According to HSE06, the (100) surface of CoPS (Pmn21) (13.4 Å film) has a calculated band gap of 0.55 eV. In the lab, bulk CoPS (pyrite-type derivative, tetragonal) shows a band gap of 0.4 eV (298 K).

At the HSE06 level, an Al2Au7Mg(1 1 0) slab (I4/mmm) (thickness t = 6.4 Å) shows a calculated band gap of 0.00 eV.

At the PBEsol level, WV2MnO8 (Cmmm) shows a calculated band gap of 0.00 eV.

According to HISS, an Al5PdCo4(1 1 0) slab (P4/mmm) (thickness t = 4.0 Å) has a calculated band gap of 0.00 eV.

At the TASK level, a RbCsTe3(1 1 0) slab (Cmc2_1) (thickness t = 13.7 Å) shows a calculated band gap of 1.50 eV.

At the r2SCAN level, a CuPt2(1 0 0) slab (Pnma) (thickness t = 7.6 Å) shows a calculated band gap of 0.00 eV.

At the HSE06 level, a (100) film of Ba2PtPd (about 11 Å thick (on the ordered crystal's own axes), with Au for the outermost Pd) shows a calculated band gap of 0.00 eV.

At the r2SCAN level, an Al2FeMn(1 0 0) slab (I-4m2) (thickness t = 7.2 Å) shows a calculated band gap of 0.00 eV.

According to PBEsol, the (311) surface of MoCr (Fd-3m) (3.6 Å film) (remark: doubtful) has a calculated band gap of 0.00 eV.

At the PBEsol level, an AgCeAs2(1 0 0) slab (P4/nmm) (thickness t = 6.1 Å) shows a calculated band gap of 0.00 eV.

At the HSE06 level, the (010) surface of MgBe2S3 (Cc) (5.5 Å film) shows a calculated band gap of 3.93 eV.

At the HSE06 level, HfSc4N5 (Immm) shows a calculated band gap of 0.00 eV.

At the PBEsol+DMFT level, FeLaBaO4 (I4mm) shows a calculated band gap of 1.45 eV.

According to mBEEF, a SnPbSe2(1 0 1) slab (P4/nmm) (thickness t = 8.0 Å) has a calculated band gap of 1.06 eV.

According to PBEsol, a (001) film of Fe2Co (about 12 Å thick ({110} on the underlying cubic axes)) has a calculated band gap of 0.00 eV.

At the r2SCAN level, Al7Ga2W2 (C2/m) shows a calculated band gap of 0.00 eV.

At the TASK level, a PtV4(10-11) slab (R-3m) (thickness t = 10.5 Å) shows a calculated band gap of 0.00 eV.

According to HSE06, an In2Ti6N(10-10) slab (P-3m1) (thickness t = 5.1 Å) has a calculated band gap of 0.00 eV.

At the PBEsol level, a NiLaAs2(1 0 0) slab (P4/nmm) (thickness t = 7.9 Å) shows a calculated band gap of 0.00 eV.

At the AM05 level, AlAu8 (I4/mmm) shows a calculated band gap of 0.00 eV.

At the SG4 level, the (001) surface of SrAg2AlSe4 (I222) (11.7 Å film) shows a calculated band gap of 0.00 eV.

According to HSE06, SnCdPAs (I2_12_12_1) has a calculated band gap of 0.71 eV.

At the HSE12s level, TaSi2C3 (Cmc2_1) shows a calculated band gap of 0.00 eV.

According to HISS, IrMn3Ti3Hf (Pmmm) has a calculated band gap of 0.00 eV.

At the HSE06 level, Al2In3P3Sb2 (Cm) shows a calculated band gap of 0.30 eV.

According to AM05, Sc4As2PSe (P4/mmm) has a calculated band gap of 0.00 eV.

According to rMS-RPBEl, a WRh2O6(0 0 1) slab (P4_2/mnm) (thickness t = 4.5 Å) (remark: doubtful: the gap is so narrow that the bands may be crossed or inverted) has a calculated band gap of 0.07 eV.

According to PBEsol, a La2MgO4(1 1 0) slab (Cmce) (thickness t = 10.0 Å) has a calculated band gap of 3.18 eV.

According to HSE06, Ir4Rh6NiPt3 (P1) has a calculated band gap of 0.00 eV.

According to HSE06, PtRaBr3Cl3 (Cm) has a calculated band gap of 2.47 eV.

According to PBEsol, a Zn2Fe(0 0 1) slab (Cmcm) (thickness t = 8.4 Å) has a calculated band gap of 0.00 eV.

At the mBEEF level, a (110)-oriented slab of Zn2AuLa3 (film thickness ~8 Å) shows a calculated band gap of 0.00 eV.